Compound	Symmetry	Functional	Remark	Result
CaPdAu₁₁	C2/m, No. 12	DFT (r2SCAN)	-	states at the Fermi level 0.27 per eV per atom
C3H3InO6	P63	r2SCAN+rVV10 shifted to the HSE06 gap	-	refractive index at long wavelengths 1.58; electronic permittivity 2.50; refractive index at 589 nm 1.60; birefringence at long wavelengths 0.047; birefringence at 589 nm 0.048; Abbe number 52
Ta2CrMn3	R-3m	DFT (r2SCAN)	-	sizes of spin moments (with spin-orbit coupling, Ta) 0.24 μB; sizes of spin moments (with spin-orbit coupling, Cr) 1.54 μB; sizes of spin moments (with spin-orbit coupling, Mn) 2.27 μB; net spin moment (with spin-orbit coupling) 4.51 μB per formula unit
Mg₄Pt₅Al	P4/mmm, No. 123	DFT (r2SCAN)	-	states at the Fermi level per eV per atom of its element (Pt 5d) 0.20; states at the Fermi level per eV per atom of its element (Al 3p) 0.28
Sc₂CrInC	P4/mmm, No. 123	DFT (r2SCAN)	-	electrons per atom (filled shells, Sc 3d) 1.8; band centre from the Fermi level (filled shells, Sc 3d) -2.10 eV; electrons per atom (filled shells, Cr 3d) 4.9; band centre from the Fermi level (filled shells, Cr 3d) -1.88 eV; electrons per atom (filled shells, In 5s) 1.2; band centre from the Fermi level (filled shells, In 5s) -5.99 eV
AgBi2SbO6	R3	DFT (r2SCAN)	-	field gradient Vzz (Ag) 17.2 ×10²¹ V/m²; field gradient's asymmetry (Ag) 0.00; field gradient Vzz (Sb) 2.90 ×10²¹ V/m²; field gradient's asymmetry (Sb) 0.00; quadrupole coupling size (Sb) 38.0 MHz; highest NQR line (Sb) 11.4 MHz
MnPuO₄	Cmmm, No. 65	r2SCAN+U	-	volume 12.3 Å³/atom
MoO(HSO4)(SO4)	P21/c	r2SCAN+U+rVV10	-	electron mass (along b) 46 m_e
ZnCrSnS₄	Imma, No. 74	DFT (r2SCAN)	-	field gradient Vzz (Zn) 1.57 ×10²¹ V/m²; field gradient's asymmetry (Zn) 0.25; quadrupole coupling size (Zn) 4.63 MHz; highest NQR line (Zn) 1.37 MHz; field gradient Vzz (Cr) -0.64 ×10²¹ V/m²; field gradient's asymmetry (Cr) 0.98
TiW	P2₁/m, No. 11	DFT (r2SCAN)	-	log moment slope with log volume 5.29; hydrostatic bulk modulus 199 GPa
Sr₆PdPt	R3̄, No. 148	DFT (r2SCAN)	-	volume 43.1 Å³/atom
K₂DyTmTe₄	P2/m, No. 10	hybrid DFT (HSE06)	4f levels left out	calculated least direct gap 1.92 eV; calculated band gap with spin-orbit coupling 1.61 eV; calculated least direct gap with spin-orbit coupling 1.61 eV